First-principles data

| Formula | Space group | Case | Method | Result |
|---|---|---|---|---|
| GaSe2 (gallium selenide) | P1 | +0.8% axial strain in the [100] direction | hybrid DFT (HSE06) | a 3.919 angstrom; b-axis lattice constant 6.342 angstrom; c-axis lattice parameter 7.219 angstrom; density ρ 4.685 g/cm³; average nearest-neighbour interatomic distance 2.368 angstrom; minimum first-shell coordination distance d_min of Se 2.325 angstrom |
| GaAlP2 (gallium aluminum phosphide) | C2/m | - | DFT (r2SCAN) | a 13.08 angstrom; b-axis lattice constant 3.850 angstrom; c-axis lattice parameter 6.666 angstrom; density ρ 3.186 g/cm³; average nearest-neighbour interatomic distance 2.296 angstrom; conventional unit-cell parameter β 99.79 deg |